Computed values

With r²SCAN+U, we obtain for La2CuFeO6 [P21/c, no. 14] a Bader volume averaged over La sites of 17.3 Å3, a Bader volume averaged over Cu sites of 7.6 Å3, a Bader volume averaged over Fe sites of 6.9 Å3 and a Bader volume averaged over O sites of 11.6 Å3.
Calculations on Sr2BN2Br [R-3m, no. 166] with r²SCAN yield a Bader volume averaged over Sr sites of 19.2 Å3, a Bader volume averaged over B sites of 4.2 Å3, a Bader volume averaged over N sites of 24.7 Å3 and a Bader volume averaged over Br sites of 38.4 Å3.
With r²SCAN, we obtain for BaRhZn2In [P4/mmm] a Bader volume averaged over Ba sites of 28.6 Å3, a Bader volume averaged over Rh sites of 23.5 Å3, a Bader volume averaged over Zn sites of 21.9 Å3 and a Bader volume averaged over In sites of 27.4 Å3.
Calculations on anti-Th3P4-type Tb4Bi3 with r²SCAN+rVV10 yield a Bader volume averaged over Tb sites of 20.7 Å3 and a Bader volume averaged over Bi sites of 40.6 Å3.
With r²SCAN, we obtain for BaMgAu5Si2 [P4/mmm, no. 123] a Bader volume averaged over Ba sites of 27.6 Å3, a Bader volume averaged over Mg sites of 6.0 Å3, a Bader volume averaged over Au sites of 28.7 Å3 and a Bader volume averaged over Si sites of 12.8 Å3.
With r²SCAN+rVV10, we obtain for La4IrPtI2 [P2/m, no. 10] a Bader volume averaged over La sites of 24.6 Å3, a Bader volume averaged over Ir sites of 34.5 Å3, a Bader volume averaged over Pt sites of 35.2 Å3 and a Bader volume averaged over I sites of 44.4 Å3.
Calculations on VPt12Zn3 [P4/mmm, no. 123] with r²SCAN yield a Bader volume averaged over V sites of 8.9 Å3, a Bader volume averaged over Pt sites of 16.5 Å3 and a Bader volume averaged over Zn sites of 9.8 Å3.
Calculations on Y2Mo4Cu3C3 [C2/c, no. 15] with r²SCAN yield a Bader volume averaged over Y sites of 14.2 Å3, a Bader volume averaged over Mo sites of 14.6 Å3, a Bader volume averaged over Cu sites of 16.9 Å3 and a Bader volume averaged over C sites of 10.8 Å3.
Calculations on Ba8P5Se [I-4] with r²SCAN+rVV10 yield a Bader volume averaged over Ba sites of 28.3 Å3, a Bader volume averaged over P sites of 39.5 Å3 and a Bader volume averaged over Se sites of 39.2 Å3.
With r²SCAN, we obtain for Y2TiAu3Al4 [P-4m2, no. 115] a Bader volume averaged over Y sites of 16.6 Å3, a Bader volume averaged over Ti sites of 13.7 Å3, a Bader volume averaged over Au sites of 34.4 Å3 and a Bader volume averaged over Al sites of 11.5 Å3.
With r²SCAN, we obtain for Dy4CrGa12 [Im-3m, no. 229] a Bader volume averaged over Dy sites of 16.8 Å3, a Bader volume averaged over Cr sites of 14.2 Å3 and a Bader volume averaged over Ga sites of 19.6 Å3.
With r²SCAN, we obtain for CrFe5Pt6 [Cmmm, no. 65] a Bader volume averaged over Cr sites of 9.8 Å3, a Bader volume averaged over Fe sites of 10.2 Å3 and a Bader volume averaged over Pt sites of 17.9 Å3.
With r²SCAN, we obtain for ScCuAuIn [F-43m, no. 216] a Bader volume averaged over Sc sites of 11.0 Å3, a Bader volume averaged over Cu sites of 16.7 Å3, a Bader volume averaged over Au sites of 24.4 Å3 and a Bader volume averaged over In sites of 18.7 Å3.
Calculations on La4RuGa3 [Pmm2, no. 25] with r²SCAN yield a Bader volume averaged over La sites of 25.8 Å3, a Bader volume averaged over Ru sites of 26.5 Å3 and a Bader volume averaged over Ga sites of 27.6 Å3.
Calculations on C17H20F2N4O3S [P1, no. 1] with r²SCAN+rVV10 yield a Bader volume averaged over C sites of 8.8 Å3, a Bader volume averaged over H sites of 6.0 Å3, a Bader volume averaged over O sites of 16.9 Å3, a Bader volume averaged over N sites of 13.7 Å3, a Bader volume averaged over S sites of 5.7 Å3 and a Bader volume averaged over F sites of 14.8 Å3.
With r²SCAN, we obtain for Pr2Ni3Ge5 [Ibam, no. 72] a Bader volume averaged over Pr sites of 19.5 Å3, a Bader volume averaged over Ni sites of 14.3 Å3 and a Bader volume averaged over Ge sites of 18.2 Å3.